Calculated properties

IrCr2BiO8 in Cmmm by LDA => DOS near E$_F$ (about ±0.4 eV) 0.377 states/eV per atom, spin polarization ratio near the Fermi energy 50.94 %, largest local magnetic moment (spin contribution) 2.229 Bohr magnetons
Au$_2$Cr in I4/mmm by r2SCAN+rVV10 => DOS near E$_F$ (about ±0.4 eV) 0.508 states/eV per atom, largest local magnetic moment (spin contribution) 3.767 Bohr magnetons, orbital contribution to the magnetic moment of the most magnetic element -0.040 Bohr magnetons
NiTaTe$_5$ in Cmcm by BEEF-vdW (remark: doubtful) => DOS near E$_F$ (about ±0.4 eV) 0.358 states/eV per atom
Ni$_6$Mn$_3$CrNb$_2$ in C2/m, lattice fixed to that of Nb$_2$CrMn$_3$Ru$_6$ by r2SCAN => DOS near E$_F$ (about ±0.4 eV) 0.911 states/eV per atom, spin polarization ratio near the Fermi energy -17.49 %, largest local magnetic moment (spin contribution) 4.074 Bohr magnetons